Relaxed structures from a DFT study of randomly placed Mg atoms on Al sites in Al (Fm-3m); 5.8 per 100 lattice sites

They can include metastable forms, forms that only their symmetry keeps from distorting, and reference structures, such as a clean host or a free molecule. Many lattices were held, and may come from another functional. Learned potentials proposed many of the starting structures, and made any amorphous part.

A periodic cell (196 Al and 12 Mg atoms), relaxed in PBEsol with the lattice free:
208
Lattice="4.0466 -10.1104 10.1034 4.0397 -8.0737 -12.1068 14.1666 6.0683 0.0007" pbc="T T T"
Al 6.047 -8.077 -10.093
Al 8.078 -6.083 -10.126
Al 12.158 -6.064 -10.09
Al 10.15 -4.074 -10.137
Al 14.17 -4.056 -10.068
Al 18.212 -4.027 -10.079
Al 16.214 -2.017 -10.056
Al 6.057 -10.097 -8.066
Al 10.089 -10.101 -8.1
Al 4.039 -8.087 -8.066
Al 8.063 -8.069 -8.1
Al 12.162 -8.075 -8.088
Al 6.028 -6.079 -8.079
Al 10.139 -6.054 -8.1
Al 14.176 -6.062 -8.064
Al 18.205 -6.049 -8.073
Mg 8.06 -4.061 -8.062
Al 12.171 -4.052 -8.062
Al 16.185 -4.042 -8.068
Al 14.167 -2.018 -8.072
Al 16.193 0.011 -8.053
Al 6.061 -12.149 -6.081
Al 8.082 -10.125 -6.078
Al 6.069 -8.068 -6.064
Al 18.213 -8.069 -6.059
Al 4.049 -6.057 -6.062
Al 16.184 -6.06 -6.054
Al 18.185 -4.041 -6.073
Al 16.179 -2.027 -6.07
Al 14.154 0.016 -6.061
Al 10.099 -12.131 -6.031
Al 12.134 -10.078 -6.023
Mg 10.11 -8.065 -6.048
Al 14.165 -8.07 -6.04
Al 8.057 -6.06 -6.028
Al 12.173 -6.039 -6.048
Al 10.139 -4.068 -6.003
Al 6.029 -4.031 -6.027
Al 14.177 -4.038 -6.047
Al 8.06 -1.986 -6.001
Al 12.172 -2.018 -6.023
Al 18.222 -10.072 -4.058
Al 10.095 -14.16 -4.027
Al 8.095 -12.157 -4.034
Al 12.108 -12.132 -4.002
Al 16.201 -12.122 -4.032
Mg 6.064 -10.118 -4.027
Al 10.092 -10.114 -4.009
Al 14.163 -10.072 -4.012
Al 4.04 -8.086 -4.038
Al 8.085 -8.06 -3.994
Al 12.154 -8.055 -4.008
Al 16.183 -8.065 -4.031
Al 20.233 -8.071 -4.04
Al 6.056 -6.061 -4.023
Al 18.189 -6.079 -4.039
Al 10.116 -6.044 -3.994
Al 14.167 -6.047 -4.036
Al 8.083 -4.052 -4.041
Al 4.052 -4.007 -4.026
Al 12.149 -4.042 -4.015
Al 16.191 -4.039 -4.041
Al 6.038 -1.998 -4.039
Al 10.141 -2.011 -4.05
Al 14.149 -2.041 -4.025
Al 8.094 0.043 -4.045
Al 12.152 0.013 -4.034
Mg 16.177 0.018 -4.013
Al 14.137 2.065 -4.042
Al 10.094 -16.182 -2.017
Al 8.075 -14.153 -2.011
Al 12.122 -14.181 -2.031
Al 16.185 -14.167 -2.014
Al 6.07 -12.152 -1.986
Al 10.077 -12.131 -2.028
Al 14.185 -12.126 -2.048
Mg 18.232 -12.118 -2.003
Al 22.243 -12.116 -2.004
Al 8.095 -10.112 -1.985
Al 12.123 -10.069 -2.035
Al 16.179 -10.085 -2.031
Al 20.258 -10.076 -2.009
Al 6.071 -8.069 -1.983
Al 10.113 -8.074 -2.006
Al 14.146 -8.052 -2.026
Al 18.23 -8.079 -2.024
Al 4.081 -6.056 -2.006
Al 12.138 -6.05 -2.002
Al 8.086 -6.047 -1.999
Al 16.184 -6.033 -2.032
Al 2.005 -3.98 -2.012
Al 6.059 -4.043 -2.007
Al 10.131 -4.05 -2.002
Al 14.161 -4.042 -2.011
Al 18.199 -4.042 -1.991
Al 16.184 -2.067 -2.004
Al 4.039 -2.002 -2.015
Mg 8.1 -2.007 -2.008
Al 12.128 -2.019 -2.011
Al 6.049 0.024 -2.019
Al 10.146 0.03 -2.015
Al 14.112 0.009 -2.007
Al 12.144 2.037 -2.018
Al 14.16 4.068 -2.021
Al 8.072 -16.172 0.015
Al 10.056 -14.171 -0.018
Al 8.083 -12.126 0.019
Mg 12.114 -12.109 -0.027
Al 16.188 -12.115 0.012
Al 6.072 -10.101 0.008
Al 10.083 -10.073 0.008
Al 14.155 -10.066 -0.016
Al 18.247 -10.091 0.044
Al 4.058 -8.109 0.022
Al 8.087 -8.076 0.005
Al 12.131 -8.067 0.01
Al 20.231 -8.074 0.025
Mg 16.196 -8.05 0.022
Al 6.059 -6.063 0.012
Al 10.115 -6.066 0.004
Al 14.141 -6.028 0.015
Al 18.234 -6.03 0.021
Al 8.095 -4.06 0.035
Al 4.05 -4.015 0.007
Al 12.139 -4.035 0.004
Al 16.183 -4.047 0.021
Al 2.012 -2.007 0.007
Al 6.048 -2.008 0.02
Al 10.146 -2.009 0.027
Al 14.141 -2.04 0.01
Al 4.034 -0.008 0.001
Al 8.105 0.033 0.018
Al 12.147 0.011 0.011
Mg 16.184 0.004 0.003
Al 6.072 2 -0.007
Al 10.133 2.032 -0.003
Al 14.148 2.052 0.012
Al 12.169 4.031 0.004
Al 8.078 -14.144 2.031
Al 6.071 -12.111 2.03
Al 8.077 -10.091 2.027
Al 6.068 -8.092 2.026
Al 10.11 -8.081 2.022
Al 4.057 -6.072 2.04
Al 8.088 -6.095 2.001
Al 12.139 -6.057 2.019
Al 2.023 -4.021 2.043
Al 6.047 -4.047 2.001
Al 10.146 -4.045 2.008
Al 14.164 -4.036 2.032
Al 18.213 -4.036 2.036
Al 4.031 -2.015 2.02
Al 8.1 -1.996 1.987
Al 12.153 -2.013 2.024
Al 16.184 -2.045 2.044
Al 6.072 -0.001 2.019
Al 10.137 0.012 2.017
Al 14.148 0.003 2.045
Al 12.144 2.021 2.022
Al 10.066 -12.098 2.053
Mg 14.184 -12.114 2.061
Al 12.112 -10.059 2.055
Al 16.213 -10.09 2.06
Al 14.141 -8.065 2.051
Al 18.237 -8.059 2.059
Al 16.186 -6.029 2.062
Al 6.071 -14.116 4.04
Al 6.068 -10.099 4.044
Al 4.042 -8.095 4.044
Al 8.086 -8.093 4.047
Al 16.186 -8.062 4.048
Al 6.048 -6.098 4.044
Al 10.136 -6.114 4.023
Al 4.049 -4.06 4.035
Mg 8.084 -4.055 4.021
Al 12.162 -4.042 4.022
Al 10.149 -1.983 4.019
Al 14.174 -2.019 4.047
Al 12.153 0.011 4.044
Al 16.188 -0.005 4.028
Al 8.073 -12.107 4.051
Al 10.099 -10.084 4.057
Al 14.172 -10.071 4.079
Al 12.143 -8.074 4.054
Al 14.168 -6.053 4.051
Al 18.214 -6.038 4.056
Al 16.188 -4.035 4.058
Al 6.063 -12.113 6.064
Al 8.078 -10.103 6.063
Al 6.059 -8.105 6.065
Al 10.115 -8.089 6.07
Al 14.181 -8.079 6.066
Al 4.043 -6.083 6.053
Al 8.07 -6.122 6.087
Al 12.17 -6.093 6.064
Al 16.189 -6.052 6.062
Mg 10.134 -4.056 6.077
Al 14.168 -4.038 6.056
Al 18.214 -4.036 6.057
Al 12.169 -1.996 6.055
Al 16.198 -2.012 6.052
Al 6.062 -10.113 8.085
Al 4.046 -8.09 8.074
Al 8.082 -8.113 8.087
Al 12.151 -8.092 8.085
Al 10.118 -6.108 8.102
Al 14.183 -6.078 8.062
Al 16.212 -4.033 8.05

A periodic cell (196 Al and 12 Mg atoms), relaxed in PBEsol with the lattice free:
208
Lattice="4.0485 -8.069 -12.0871 -12.1115 4.0426 -8.0521 8.0803 12.1142 -4.0417" pbc="T T T"
Al 0.023 8.063 -24.145
Al -1.954 4.048 -22.164
Al 0.037 6.061 -22.157
Al -1.967 1.98 -20.163
Al 0.044 4.045 -20.163
Al -1.979 6.111 -20.164
Al 2.048 6.061 -20.15
Al 0.031 8.071 -20.172
Al -6.019 -2.031 -20.082
Al -3.988 -0.008 -20.116
Mg -4.03 4.053 -20.15
Al 4.016 2.039 -18.165
Al 6.041 4.089 -18.166
Al -6.031 -4.038 -18.107
Al -8.063 -2.013 -18.114
Al -4.007 -2.008 -18.115
Al -6.033 -0.007 -18.102
Al -1.992 0.003 -18.123
Al -4.027 1.98 -18.088
Al 0.04 2.001 -18.127
Mg -1.981 4.05 -18.107
Al 2.019 4.053 -18.136
Al -4.043 6.114 -18.106
Al 0.045 6.097 -18.127
Al 4.04 6.07 -18.141
Al -2.022 8.074 -18.131
Al 2.06 8.069 -18.134
Mg 0.02 10.095 -18.138
Al -4.016 -4.035 -16.113
Mg -0.002 -4.024 -16.119
Al -6.011 -2.014 -16.124
Al -2.026 -1.984 -16.106
Al 2.026 -1.985 -16.134
Al -8.059 0.016 -16.131
Al -4.017 0.004 -16.094
Al 0.01 0.005 -16.111
Al 4.004 0.001 -16.128
Al -6.04 2.026 -16.095
Al -1.994 2.004 -16.085
Al 2.024 2.033 -16.121
Mg 6.039 2.047 -16.112
Al -4.033 4.049 -16.083
Al 0.038 4.051 -16.087
Al 4.009 4.084 -16.124
Al 8.097 4.091 -16.101
Al -6.034 6.079 -16.105
Al -2.002 6.086 -16.084
Al 2.028 6.074 -16.111
Al 6.05 6.071 -16.121
Al -4.02 8.095 -16.111
Al 0.015 8.071 -16.089
Al 4.047 8.08 -16.113
Al -2.024 10.097 -16.1
Al 2.059 10.091 -16.101
Al 0.003 -6.06 -14.085
Al -2.039 -4.031 -14.075
Al 2.011 -4.005 -14.074
Al -4.027 -2.015 -14.089
Al -0.009 -1.987 -14.073
Al 4.009 -2.018 -14.121
Al -6.015 0.016 -14.097
Al -2.012 0.013 -14.083
Al 1.991 0.019 -14.113
Al 6.054 -0.022 -14.123
Al -8.043 2 -14.099
Al -4.015 2.03 -14.096
Al 0.004 2.032 -14.092
Al 4.004 2.062 -14.102
Al 8.113 2.069 -14.112
Al -6.042 4.048 -14.102
Al -2.001 4.046 -14.1
Al 2.019 4.062 -14.093
Al 6.053 4.095 -14.087
Al 10.114 4.058 -14.106
Al -4.019 6.062 -14.095
Al 0.008 6.067 -14.089
Al 4.035 6.079 -14.099
Al 8.07 6.078 -14.101
Al -6.013 8.07 -14.107
Al -2.008 8.084 -14.092
Al 2.028 8.081 -14.098
Al 6.061 8.079 -14.109
Al -4.019 10.091 -14.099
Al 0.014 10.098 -14.102
Al 4.056 10.089 -14.108
Al -2.023 12.092 -14.099
Al 2 -6.043 -12.053
Al -0.015 -4.032 -12.078
Al -2.02 -2.014 -12.074
Al 1.988 -2.019 -12.067
Al -8.06 -0.003 -12.076
Al -4.02 0.001 -12.085
Al -0.004 0.016 -12.075
Mg 4.041 0.012 -12.073
Al -10.105 1.995 -12.08
Al -6.013 2.022 -12.105
Al -2.014 2.028 -12.083
Al 1.993 2.05 -12.081
Al 6.061 2.083 -12.1
Al -4.014 4.042 -12.093
Al -0.004 4.049 -12.088
Al -8.036 4.058 -12.094
Al 4.032 4.06 -12.088
Al 8.081 4.07 -12.092
Al -6.024 6.055 -12.093
Al -2.012 6.062 -12.091
Al 2.018 6.071 -12.095
Al 6.054 6.075 -12.087
Al 10.09 6.066 -12.12
Al -4.013 8.07 -12.089
Al 0.005 8.083 -12.095
Al 4.043 8.083 -12.097
Al 8.071 8.077 -12.104
Al -6 10.087 -12.072
Al -2.007 10.091 -12.088
Al 2.03 10.091 -12.097
Al -4.01 12.112 -12.087
Al 0.013 12.086 -12.072
Al -2.022 14.13 -12.07
Al 4.028 -4.009 -12.031
Al 6.073 -2.043 -12.049
Al 2.01 -4.039 -10.067
Al -0.014 -2.019 -10.072
Al -6.019 -0.025 -10.065
Al -2.026 0.004 -10.082
Mg -8.051 2.018 -10.054
Al -4.029 2.017 -10.076
Al -0.013 2.034 -10.079
Al 4.047 2.056 -10.059
Al -10.085 4.046 -10.071
Al -2.017 4.044 -10.079
Al -6.009 4.057 -10.071
Al 2.014 4.055 -10.097
Al 6.065 4.064 -10.083
Al -8.037 6.032 -10.064
Al -4.015 6.059 -10.077
Al -0.004 6.064 -10.094
Al 4.036 6.061 -10.094
Al 8.093 6.069 -10.089
Al -6.029 8.057 -10.077
Al -2.011 8.079 -10.087
Al 2.014 8.082 -10.101
Al 6.065 8.078 -10.102
Al -8.029 10.075 -10.092
Al -4.01 10.09 -10.081
Al -0.002 10.091 -10.085
Al 4.04 10.104 -10.097
Al -2.005 12.111 -10.077
Al 2.02 12.108 -10.093
Al 0.005 14.13 -10.089
Al 4.044 -2.029 -10.04
Al 1.993 0.013 -10.047
Al 6.077 0.012 -10.021
Al -2.027 -2.021 -8.066
Al 2.016 -2.039 -8.087
Al -4.03 -0.005 -8.068
Al -0.033 0.003 -8.088
Al 4.067 0.009 -8.079
Al -2.027 2.02 -8.08
Al 2.017 2.054 -8.094
Al -4.029 4.043 -8.066
Al -0.007 4.047 -8.083
Al 4.049 4.042 -8.092
Al -6.034 6.058 -8.063
Al -2.012 6.06 -8.076
Al 1.994 6.053 -8.106
Al 6.093 6.057 -8.098
Al -4.014 8.071 -8.071
Al -0.018 8.078 -8.089
Al 4.038 8.078 -8.139
Al 8.087 8.073 -8.076
Al -2.013 10.095 -8.07
Al 1.992 10.105 -8.102
Al 6.078 10.09 -8.101
Al -0.011 12.119 -8.077
Al 4.037 12.13 -8.101
Al 1.997 14.121 -8.085
Al -6.025 2.015 -8.041
Al -8.061 4.053 -8.028
Al 2.005 -4.016 -6.056
Al -0.021 -2.038 -6.065
Al -2.025 -0.006 -6.065
Mg 2.022 -0.007 -6.073
Al -4.036 2.002 -6.073
Al -0.026 2.032 -6.074
Al 4.073 2.044 -6.07
Al -6.069 4.042 -6.064
Al -2.019 4.04 -6.087
Al 2.005 4.028 -6.07
Al -4.037 6.081 -6.071
Al -0.015 6.055 -6.075
Mg 4.058 6.077 -6.064
Al -2.02 8.077 -6.061
Al 1.954 8.06 -6.092
Al 6.127 8.074 -6.057
Mg 4.045 10.075 -6.069
Al 8.092 10.098 -6.049
Al 6.056 12.104 -6.049
Al -2.027 2.001 -4.058
Al 2.04 2.021 -4.067
Al -0.036 4.057 -4.083
Al 1.995 6.074 -4.055
Al -0.02 -0.027 -4.042
Al 4.08 4.013 -4.045
Al 4.072 8.061 -3.981
Al 6.091 10.094 -4.014
Mg -0.018 2.012 -1.999
Mg 2.037 4.038 -2.014

A periodic cell (196 Al and 12 Mg atoms), relaxed in PBEsol with the lattice free:
208
Lattice="0.0067 8.074 12.0815 -0.0089 -12.1048 8.0502 16.1541 0.0124 0.0007" pbc="T T T"
Al 0.006 -2.019 2.015
Al 4.05 -2.013 2.005
Al 8.073 -2.009 2.006
Mg 12.098 -2.007 2.012
Al 2.03 0.002 2.004
Al 6.06 -0.018 2.016
Al 10.065 0.017 2.012
Al 14.153 0.024 2.006
Al 0 -4.062 3.995
Al 4.047 -4.026 4.007
Al 8.072 -4.02 4.011
Al 2.046 -2.005 3.99
Al 6.064 -2.011 4.017
Al 14.13 -2.004 4.021
Al 0.01 0.033 3.991
Al 4.054 0 4.02
Al 8.069 -0.002 4.041
Al 2.055 1.997 4.034
Al 6.057 2.012 4.046
Al 14.11 2.01 4.034
Al 12.103 -4.042 4.053
Al 10.062 -2.006 4.052
Al 12.099 0.023 4.051
Al 10.092 2.003 4.062
Al 1.998 -8.079 6.005
Al 6.06 -8.074 5.962
Al 10.102 -8.065 6.008
Al 14.128 -8.066 6.021
Al 4.038 -6.051 5.968
Al 12.107 -6.054 6.023
Al 8.082 -6.019 5.998
Al 16.138 -6.045 6.018
Al 2.016 -4.052 5.991
Al 6.08 -4.015 6.002
Al 10.089 -4.024 6.028
Al 14.111 -4.043 6.033
Mg -0.002 -2.003 6.02
Al 4.044 -1.997 6.008
Al 8.072 -2.011 6.039
Al 12.11 -2.007 6.035
Al 2.054 0.023 6.039
Al 6.059 0.005 6.031
Al 14.109 0.034 6.038
Al 4.06 2.023 6.046
Al 8.071 2.026 6.041
Al 10.087 0.006 6.057
Al 0.004 1.984 6.062
Al 12.103 2.033 6.055
Al 2.058 4.034 6.066
Al 6.064 4.039 6.05
Al 14.108 4.045 6.08
Al 6.05 -10.15 8.04
Al 2.008 -10.105 8.039
Al 10.099 -10.127 8.017
Al 14.122 -10.081 8.034
Mg 4.072 -8.066 8.039
Mg 8.05 -8.076 8.033
Al 12.109 -8.07 8.019
Al 16.142 -8.083 8.02
Al 1.99 -6.062 8.015
Al 6.089 -6.012 8.043
Al 10.108 -6.002 8.026
Al 14.106 -6.049 8.017
Mg 4.048 -4.038 8.048
Al 8.074 -4.017 8.046
Al 12.108 -4.027 8.038
Al 16.148 -4.025 8.045
Al 10.091 -2.033 8.03
Al 4.072 0.009 8.04
Al 8.051 0.015 8.027
Al 12.122 0.009 8.036
Al 2.039 2.038 8.043
Al 10.084 2.06 8.029
Al 0.01 4.018 8.027
Al -0.001 -12.091 8.061
Al 2.023 -2.006 8.056
Al 6.077 -1.992 8.051
Al 14.112 -2.004 8.063
Al 16.14 0.036 8.067
Al 6.063 2.032 8.05
Al 14.128 2.036 8.053
Al 4.063 4.044 8.061
Al 8.071 4.052 8.052
Al 12.099 4.062 8.054
Al 16.144 -10.078 10.038
Al 14.07 -8.086 10.042
Al 12.123 2.069 10.038
Al 4.047 -10.116 10.082
Al 8.047 -10.133 10.089
Al 12.116 -10.12 10.061
Al 2.043 -8.1 10.07
Al 6.062 -8.071 10.127
Mg 10.106 -8.069 10.084
Al 4.038 -6.049 10.12
Al 8.066 -6.002 10.097
Al 12.125 -6.014 10.063
Mg 16.137 -6.037 10.069
Al 2.023 -4.003 10.104
Al 6.076 -4.02 10.103
Al 10.09 -4.021 10.068
Al 14.109 -4.007 10.07
Al 4.073 -2.004 10.102
Al 8.054 -2.031 10.07
Al 12.121 -2.044 10.058
Al 16.132 -2.024 10.079
Mg 2.028 0.02 10.093
Al 6.072 0.015 10.075
Mg 10.068 0.015 10.054
Al 14.146 0.018 10.052
Al 4.081 2.043 10.074
Al 8.046 2.06 10.066
Al 16.14 2.07 10.074
Al 2.056 4.015 10.069
Al 14.122 4.044 10.058
Al 6.062 4.057 10.071
Al 10.081 4.056 10.062
Mg 0.021 6.054 10.057
Al 4.044 6.06 10.068
Al 8.074 6.064 10.056
Al 12.112 6.064 10.065
Al 4.043 -8.075 12.101
Al 8.058 -8.065 12.112
Al 12.12 -8.064 12.114
Mg 16.141 -8.074 12.115
Al 2.059 -6.029 12.124
Al 6.057 -6.043 12.105
Al 10.094 -6.017 12.106
Al 14.082 -6.015 12.116
Al -0.004 -4.018 12.121
Al 4.055 -4.021 12.101
Al 8.072 -4.027 12.105
Al 12.102 -4.016 12.096
Al 2.02 -2.027 12.121
Al 6.07 -2.007 12.106
Al 10.065 -2.047 12.113
Al 14.148 -2.023 12.097
Al 4.073 0.015 12.115
Al 8.053 0.013 12.108
Mg 12.124 0.016 12.103
Al 16.129 0.021 12.103
Al 2.032 2.046 12.113
Al 6.063 2.034 12.093
Al 10.064 2.073 12.099
Al 14.154 2.055 12.082
Al 0.018 4.029 12.11
Al 4.056 4.044 12.085
Al 12.109 4.035 12.06
Al 8.063 4.058 12.081
Al 2.053 6.055 12.102
Al 6.061 6.062 12.073
Al 10.072 6.062 12.052
Al 14.142 6.065 12.077
Al 4.049 8.071 12.078
Al 8.079 8.062 12.065
Al 10.083 -8.051 14.092
Al -0.004 -6.023 14.126
Al 4.057 -6.047 14.102
Al 8.072 -6.046 14.1
Al 12.093 -6.032 14.105
Al 2.031 -4.024 14.107
Al 6.06 -4.03 14.096
Al 10.088 -4.028 14.116
Al 14.123 -4.011 14.108
Al 0.001 -2.003 14.106
Al 4.044 -2.014 14.1
Al 8.07 -2.007 14.112
Al 12.111 -2.028 14.128
Al 2.022 0.005 14.085
Al 6.06 0.012 14.108
Al 10.071 0.016 14.109
Al 14.154 0.016 14.123
Al 0.008 2.011 14.097
Al 4.048 2.033 14.099
Al 8.066 2.032 14.1
Al 12.116 2.061 14.121
Al 2.035 4.045 14.101
Al 10.07 4.037 14.099
Al 14.156 4.031 14.096
Al 6.063 4.053 14.087
Al 2.052 -6.049 16.087
Al 6.055 -6.046 16.103
Al 10.082 -6.044 16.108
Al 14.103 -6.032 16.091
Al 0.001 -4.001 16.085
Al 4.048 -4.033 16.096
Al 8.071 -4.035 16.094
Al 12.103 -4.025 16.111
Al 2.022 -2.01 16.096
Al 6.057 -2.022 16.087
Al 10.093 -2.007 16.105
Al 14.133 -1.996 16.111
Al 0.007 -0.001 16.108
Al 4.034 0 16.084
Al 8.083 0.01 16.101
Al 12.111 0.017 16.095
Al 2.02 2.01 16.08
Al 6.067 2.034 16.079
Al 10.092 2.029 16.097
Al 14.138 2.024 16.105
Al 2.043 -4.015 18.109
Al 6.052 -4.047 18.102
Al 10.09 -4.038 18.095
Al 14.113 -4.004 18.107
Al 4.041 -2.034 18.085
Al 8.076 -2.044 18.08
Al 12.114 -2 18.098
Al 16.152 -2.011 18.112
Al 12.109 -4.007 20.097
